DFT results

We ran r2SCAN+rVV10 on a Ta atom (in C8H24N4Ta; bonded to 4 N, and to 2 O of the surface) of the adsorbed product of the step O-H* + Ta(NMe2)5 → O-Ta(NMe2)4* + HNMe2 on hydroxylated monoclinic ZrO2(001) surface (7.5 bridging OH/nm²) (coverage = 0.93/nm2) (remark: the product may have lower forms) and found that its minimum Ta–N bond length is 2.02 angstrom, its longest Ta–N bond length is 2.16 angstrom, its closest Ta–O contact distance to the surface is 2.01 angstrom, its d_max(Ta–O) to the surface is 2.12 angstrom and its Δz above the uppermost heavy atom of the adsorbate-free surface is 1.5 angstrom.
We ran r2SCAN+rVV10 on a surface Ta atom (bonded to 5 N, and to O of the adsorbate; 0.6 Å below the adsorbate-free surface's top heavy atom; one of 2 alike) beside intact adsorbed CF3COOH on adsorbate-free cubic-phase TaN(100) with structural distortion (coverage = 0.65/nm2) (remark: the thin slab distorts; the surface is metastable, as it has a lower form) and found that its minimum Ta–N bond length is 2.19 angstrom, its longest Ta–N bond length is 2.23 angstrom and its length of the Ta-O bond to the adsorbed species is 2.41 angstrom.